Calculated properties

## cubic Zr-Ru-Ir-Al compound ZrRuIrAl (F$\bar{4}$3m, cubic)
DFT (r2SCAN) results
K$_0$: 221 GPa

## tetragonal Sc-Co-Pt compound Sc$_2$CoPt (P4/mmm, tetragonal)
DFT (r2SCAN) results
K$_0$: 126 GPa